pristine tungsten (110) substrate, surface W atom (bonded to 10 W, and to Hf of the adsorbate; 0.1 Å below the adsorbate-free surface's top heavy atom) beside intact adsorbed HfF4, surface coverage 0.88 nm⁻² | RPBE ΔSCF on r2SCAN+rVV10 geometries (remark: its lab check passed, but had no case like this) | W 4f7/2 binding energy (referenced to the Fermi level, calibrated to one measured line): 30.78 eV | W 4f7/2 binding energy shift relative to the substrate peak: -0.61 eV